Simulation summary

Au4InSb3 (space group #65) / r2SCAN meta-GGA / bulk modulus B 88 GPa
TaMo4Si3 (space group #140) / r2SCAN meta-GGA / mean Bader atomic volume of tantalum 13.8 Å^3 / mean Bader atomic volume of molybdenum 14.9 Å^3 / mean Bader atomic volume of silicon 14.3 Å^3